First-principles data

beta-trisilicon tetranitride, (C_{N} + Al_{Si}) complex, charge q = 0, host site N (CN 3, d(N–Si) = 1.73 Å); r2SCAN; Bader charge of one N atom 3.7 Å from the defect center -2.32 e
bare monoclinic HfO2(-111), N atom (bonded to 2 C and Si, and to Hf of the surface) of intact adsorbed SiMe3(NMe2), coverage 0.76 per nm²; r2SCAN on r2SCAN+rVV10 geometries; ground-state QTAIM charge of N -1.47 e; q_Bader(N) with the core hole (hole charge included) -1.30 e; adsorbate's uptake of Bader electrons in response to core ionisation (overstates the charge transfer) 0.14
AlN (aluminium nitride), Pt_{Al}, charge state -3; r2SCAN; Bader charge of one N atom 2.1 Å from the defect center -2.10 e; Bader charge of one N atom 2.2 Å from the defect center -2.17 e; Bader charge of one Al atom 2.4 Å from the defect center 2.40 e; N Bader charge (mean of 2 atoms, 2.5 Å from defect centre) -2.26 e; Al Bader charge (mean of 2 atoms, 2.7 Å from defect centre) 2.40 e; Al Bader charge (mean of 2 atoms, 3.0 Å from defect centre) 2.40 e